First-principles data

At the PET-OMat-S (machine-learned potential) level, cubic InSnBi in P-43m, #215 shows a V/N of 33.1 Å3/atom.